{"compound": "hcp Re", "method": "rev-vdW-DF2", "density of states N(E) averaged over approximately EF ± 0.2 eV [states/eV per atom]": 0.794}
{"compound": "tetragonal InCuFeCr", "space_group": "P4mm, No. 99", "system": "at 2 gigapascals", "method": "PBEsol", "remark": "not the ground state", "density of states N(E) averaged over approximately EF ± 0.2 eV [states/eV per atom]": 0.922, "average Fermi velocity [10⁵ m/s]": 1.914, "degree of spin polarisation around EF [%]": -22.61, "maximum spin magnetic moment on a single atom [μ_B]": 2.653}
{"compound": "tetragonal VRuLa2O6", "space_group": "P4/mmm, No. 123", "system": "at 7.5 gigapascals", "method": "r2SCAN", "remark": "doubtful", "density of states N(E) averaged over approximately EF ± 0.2 eV [states/eV per atom]": 0.371, "degree of spin polarisation around EF [%]": 90.09, "maximum spin magnetic moment on a single atom [μ_B]": 1.470}
{"compound": "cubic InHf", "space_group": "Pm-3m, No. 221", "method": "PBE", "density of states N(E) averaged over approximately EF ± 0.2 eV [states/eV per atom]": 1.232, "average Fermi velocity [10⁵ m/s]": 3.829}